DFT results

monoclinic TaRh (P2/m)
functional: PBEsol
remark: without LO-TO splitting
top zone-centre optical mode: 198 cm-1

trigonal InAl4BP6 (P3m1)
functional: SevenNet-0 (machine-learned potential)
remark: without LO-TO splitting
top zone-centre optical mode: 523 cm-1

rhombohedral Cs3Li3P2 (R-3m)
functional: r2SCAN
remark: without LO-TO splitting
top zone-centre optical mode: 526 cm-1

hexagonal Mg3Sc3Pt2 (P-62m)
functional: HSE06
remark: without LO-TO splitting
top zone-centre optical mode: 288 cm-1